PBEsol gives the (10-10) surface plane of Fe2 Mo1 (P63/mmc, No. 194) (d_slab = 12.0 Å) a N(E) within ~0.2 eV of E_F of 1.317 states/eV per atom, a degree of spin polarisation around E_F of 1.24 % and a largest on-site spin moment of 2.491 μ_B.

vdW-DF3-opt1 gives the (101) surface of Ti4Ru5Al (P4/mmm) (8.9 Å film) a N(E) within ~0.2 eV of E_F of 0.467 states/eV per atom.